Within DFT-r2SCAN, C30Sb3Te6Ti (P3, no. 143) (remark: the magnetic order is undecided) is found to have a net moment of 0.03 μB/atom.